Calculated properties

the gas-phase reaction GeH3(SiH3) → GeH3 + SiH3 was studied in PBE0-D3(BJ), where its Ge-Si internuclear distance to the outgoing ligand in the undissociated reactant equals 2.370 Å, its total Wiberg-Mayer bond index to the leaving ligand equals 1.00, its reciprocal of the compliance constant of the bond that breaks equals 163 N/m, its net charge on the dissociating ligand in the undissociated reactant from Bader analysis equals 0.17 e and its electronic dissociation energy to frozen fragments equals 312 kJ/mol. An O atom (bonded to 1 In, 1 Ga and 1 Zn; 3.24 Å from the defect) at an O vacancy (charge 0; the missing O was bonded to 2 Ga and 1 Zn; nearest metals Ga at 1.4 Å, Ga at 1.7 Å, Zn at 2.0 Å, Zn at 3.0 Å and In at 3.2 Å) in amorphous In-Ga-Zn oxide (In:Ga:Zn = 2:1:2) was studied in r²SCAN (remark: such values missed their lab check; a learned potential made the glass), where its ¹⁷O quadrupole coupling constant (C_Q) equals -3.60 MHz and its electric field gradient asymmetry parameter equals 0.50. the decomposition step of surface-bound cyclic C(CH2)CHCHCHCH to cyclic C(CH)CHCHCHCH plus adsorbed H on Rh(211) was studied in r2SCAN+rVV10//rev-vdW-DF2 (remark: the same calculation in rev-vdW-DF2 missed its lab check; the slab's lower magnetic state isn't used), where its activation energy from the adsorbed reactant equals 0.75 eV and its ETS − E(gas-phase reactant) equals -3.44 eV. Within PW6B95-D3(BJ)//ωB97X-D3(BJ), the gas-phase reaction Al(CH3CH(CH3)O)(CH3)2 + Si(OCH3)(OSiH3)3 → Al(OSi(OSiH3)3)(CH3CH(CH3)O)(CH3) + C2H6 (second reactant: a molecular model of a methoxy group; surface modeled: silica) (remark: not checked against measurements) is found to have an enthalpy of activation at 298 K (singlet pathway, from separated reactants) of 129.2 kJ/mol. CH2 substituting for S in freestanding monolayer 2H-MoS2 was studied in HSE06 (remark: not checked against measurements), where its formation energy when neutral (from graphite, H2 gas and α-S) equals 2.18 eV. Within r2SCAN+rVV10, isobutene adsorbed on hydroxylated α-Al2O3(0001), with 15.3 bridging OH per nm² (coverage 0.73 × 10¹⁴ cm⁻², molecular state) is found to have a surface deformation energy of 0.01 eV, an adsorbate contribution to the deformation energy of 0.00 eV, an interaction energy (E_int) of the distorted fragments, adsorbate and surface of -0.52 eV and an Ec^nl contribution to E_ads of -0.27 eV. gaseous AlH(SiH3) (name: hydrido(silyl)aluminium) was studied in ωB97X-D3(BJ), where its center-to-ligand Al-H separation equals 1.601 Å, its R_Al–Si equals 2.456 Å and its hydrogen–aluminum–silicon angle equals 118 °. Within r2SCAN-D4/SMD//B3LYP-D4 with 12 explicit outer waters, the aqueous half-reaction [Cu(C3H6NO2)(H2O)3]⁺ + e⁻ ⇌ [Cu(C3H6NO2)(H2O)] + 2 H2O (ligand, in any protonation state: L-alaninate) (remark: the method's mean absolute error on like measurements is 0.30 V) is found to have an E°_red (vs. SHE) of -0.18 V.